We ran r2SCAN+rVV10 on a surface Ru atom (bonded to 3 H and 9 Ru, and to C of the adsorbate; level with the adsorbate-free surface's top heavy atom) beside reacted C2H2 (turned into C2H3 (with H from the slab, on Ru)) on Ru(0001) with one fcc-bound H atom per top-layer Ru atom (coverage 0.99 per nm²) (remark: other products may be lower) and found that its d_min(Ru–H) is 1.91 Å, its largest bond length d(Ru–H) is 1.97 Å, its minimum Ru–Ru bond length is 2.59 Å, its maximum Ru–Ru bond length is 2.72 Å and its Ru(surface)-C(adsorbate) bond distance is 2.30 Å.